crystal	system	theory	remark	result
Si–Ge bond cleavage in SiH2(GeH3)-GeH3 (a cluster model of SiGe) by OH⁻ in aqueous solution	plus 4 explicit H2O, etchant conc. 1 M, proceeding associatively	ωB97M-V/SMD//B3LYP-D4	this method missed its lab check; no saddle was found, so a constrained structure stands in for it	ΔE_elec of the Si–Ge bond-breaking transition state TS2 vs. separated reactants -26.3 kJ/mol
aqueous-phase oxidation of the germanium–silicon bond in GeH(OH)2-SiH3 (a model cluster for SiGe) using H2O2 as the oxidant along with HF	3 extra waters included explicitly, relative to the preassociated etchant at 1 M, multistep oxidation path	ωB97M-V/SMD//B3LYP-D4	this method missed its lab check; no saddle was found, so a constrained structure stands in for it	TS2 electronic energy referenced to the free reactants (Si-O bond-forming step) -53.8 kJ/mol; electronic energy change from the isolated reactants to the fourth TS (cleavage of the silicon–fluorine bond) -32.7 kJ/mol
the aqueous cleavage of the Si-Si bond of SiF-Si at a corner of a ten-atom cage cut from silicon and capped with H, as on a (111) face (a cluster model of silicon) by F⁻	3 further explicit waters, etchant at 1 mol/L, associative path	ωB97M-V/SMD//B3LYP-D4	this method missed its lab check; no saddle was found, so a constrained structure stands in for it	electronic energy change from the separated reactants to the second transition state, in which the Si–Si bond is cleaved -0.8 kJ/mol